Computed values

Compound, Space group, System, Functional, Remark, (+1/0) CTL above the VBM [eV]
alpha-quartz SiO2, P3221, interstitial Zn, G₀W₀@r2SCAN + r2SCAN relaxation energies, a lower state may be missing; a charge may not be stable; the host's gap may be too narrow; the carriers probably lie mostly on the host's atoms; not converged with the cell's size; not checked against measurements, 5.75